- clean GaN(000-1)-(2×2) surface with Ga adatoms, neutral As atom on N's site, 1.05 nm² cell: r2SCAN+rVV10 (remark: this method missed its lab check) segregation energy from the fifth atomic layer to the top atomic layer (a site that bears an adatom) (negative if favourable) -2.54 eV, segregation energy from the fifth atomic layer to the top atomic layer (a threefold site) (negative if favourable) -2.25 eV, segregation energy from the fifth atomic layer to the third atomic layer (negative if favourable) -1.61 eV